Within DD-PBE0 on HSE06 geometries, the complex formed by substitutional Zn and the F interstitial in silicon-I (charge +1, spin 1, about Cs symmetry, nucleus: Si with 4 Si at 2.34 to 2.36 Å, 3.68 Å from the atom with the most spin) (remark: the ground state is unsure; not fully relaxed; sensitive to the k-mesh) is found to have an integrated spin magnetization in the atom's Voronoi volume of 0.039 electrons.